Calculated properties

hexagonal AuSiSr (P-6m2), Cd substituting for Au, 1/8 substitution; r2SCAN meta-GGA; substitution energy E_sub: 0.97 eV
orthorhombic KNaPdS2 (Cmc21); r2SCAN+D3(BJ)+SOC (remark: doubtful: it includes the strain energy of another functional's geometry); enthalpy of formation: -1.09 eV atom⁻¹
rhombohedral NbO6TaV2 (R3), Zr substituting for Ta, 1/4 substitution; PBEsol+DMFT; largest local d moment surviving at long times in the paramagnet: 2.354 μ_B; highest instantaneous on-site magnetic moment of the d electrons: 2.602 μ_B
orthorhombic Ba3Bi2Li2NaSb (Amm2); DFT (PBEsol); density: 5.484 g/cc; mean nearest-neighbour distance: 3.264 Å; unit cell dimension a: 5.019 Å; lattice parameter b: 14.14 Å; unit cell dimension c: 8.432 Å; Na–neighbour distance averaged over the 12 closest atoms: 3.613 Å